[HSE06 hybrid DFT] tetragonal Ga2BaGe2(100) surface in I4/mmm, no. 139, film thickness 4.5 Å: theoretical E_gap = 0.0 eV
[r2SCAN meta-GGA] hexagonal AlPtHf in P-62c, no. 190, Ni incorporated on the Pt sublattice (Ni_{Pt}) (9-fold site), 1 in every 12 substituted: ΔE_sub = 1.3 eV